{"compound": "Ni3Sn4 intermetallic", "space_group": "No. 12", "system": "(110)-oriented surface, 11.6-Å-thick slab", "method": "GGA-PBE", "surface energy [J/m2]": 1.02}
{"compound": "KF (potassium fluoride)", "space_group": "No. 225", "system": "(001)-oriented surface, 10.8-Å-thick slab", "method": "GGA-PBEsol", "computed band gap [eV]": 5.36, "measured": "bulk KF (rock salt, Fm-3m): band gap = 10.8 eV (mostly low-temperature values)"}